Calculated properties

- amorphous InGaZnO4 (cooled at 3 K/ps), O atom (bonded to 2 In and 1 Ga; 3.03 Å from the defect) at interstitial H (charge +1; as a hydroxyl; nearest metals In at 2.5 Å, In at 2.7 Å, In at 2.7 Å, Zn at 2.7 Å and Ga at 2.7 Å): DFT-r2SCAN (remark: not checked against measurements; a learned potential made the glass; without the cell's charged background, about 0.2 eV higher per unit of positive charge; with the core hole its sign may differ) initial-state oxygen 1s core-electron binding energy minus its mean value in the film without defects 0.16 eV, initial-state chemical shift of the O 1s XPS binding energy from the same atom's defect-free value 0.13 eV